amorphous zinc germanium tin oxide (Zn0.56Ge0.3Sn0.14O1.44); r2SCAN+rVV10 (remark: a learned potential made the glass); material density: 5.392 g/cc; E: 93.1 GPa; mean coordination of the cations: 4.65; mean bond length: 1.949 Å; E_form: -1.68 eV per atom